hydroxylated m-HfO2(-111) (2.3 terminal OH nm⁻², 2.3 bridging OH nm⁻²), reaction O-H* + O-Sn(NMe2)3* → (O)2Sn(NMe2)2* + HNMe2 (later ligand exchange; following O-H* + Sn(NMe2)4 → O-Sn(NMe2)3* + HNMe2; the grafted Sn is bonded to two O of the surface), lateral cell area of 1.31 nm² by RPBE//r2SCAN+rVV10 (remark: not checked against measurements; other bonds change too) -> reaction energy to the separated products 0.64 eV, energy required to desorb the gaseous product 0.24 eV